Compound  Symmetry  Theory  Conduction-band effective mass [m₀]
Ga$_4$Al$_2$As$_3$P$_3$  P1, triclinic  DFT (PBEsol)  0.18